Within DD-RSH-CAM, interstitial K in cubic SrTiO3 (space group Pm-3m) is found to have a d_min(K–O), q = +1 of 2.28 Å and a d_min(K–O), q = 0 of 2.27 Å.

Within DD-RSH-CAM, K on the Hf site (K_{Hf}) in ordered Hf0.5Zr0.5O2 (space group Cmmm) is found to have a d_min(K–O), q = -3 of 2.34 Å and a K off-site displacement, q = -3 of 0.04 Å.